compound  symmetry  method  remark  energy of mixing from SnGeSi and PbGeSi in the C2/m structure [meV/atom]
SnPbGe2Si2  P-1  WC  doubtful: it includes the strain energy of another functional's geometry  5.675